Calculated properties

ordered In₀.₂₅Al₀.₇₅P (P4̄3m), Pb-for-In substitution (Pb_In), ordered alloy | r²SCAN with HSE06 band edges (remark: a further charge may be stable; this method missed its lab check) | highest stable charge 1 e | lowest stable charge 0.00 e
Mg3CdTe4 (P-43m), Ge on Cd's site, an ordered alloy | r²SCAN+rVV10 with HSE06 band edges | highest stable charge 2 e | lowest stable charge 0.00 e
magnesium aluminium oxide spinel, Au-for-Mg substitution (Au_Mg) | HSE06 | highest stable charge 2 e | lowest stable charge -1 e
tetragonal BaTiO3 (P4mm), Cd on Ti's site | DD-RSH-CAM (remark: the perfect host is probably unstable at 0 K; a further charge may be stable) | highest stable charge 0.00 e | lowest stable charge -2 e
an adatom of Ni on free-standing monolayer SnS (puckered) | HSE06 (remark: a charge is only barely stable) | highest stable charge 2 e | lowest stable charge -2 e
rhombohedral LaAlO3 (R-3c), B on O's site | r²SCAN with HSE06 band edges (remark: a further charge may be stable) | highest stable charge 5 e | lowest stable charge -3 e
ordered Mg₀.₅Zn₀.₅O (Pmc2₁), W-for-Zn substitution (W_Zn), ordered alloy | DD-RSH-CAM (remark: a further charge may be stable) | highest stable charge 4 e | lowest stable charge 0.00 e
Aurivillius-phase SrBi2Ta2O9 (Cmc21), Mn on Bi's site | HSE06 (remark: a further charge may be stable; this method missed its lab check) | highest stable charge 4 e | lowest stable charge -1 e